First-principles data

According to r2SCAN, Zr5Ni4Al (space group P4/m, no. 83) (uniaxially strained by -1.6% along [110]) has a mean density of states in a window of roughly ±0.2 eV centred on E_F of 0.626 states/eV per atom, an elastic strain energy of 1.898 meV per atom and a uniaxial stress (tension positive) of -2.091 GPa.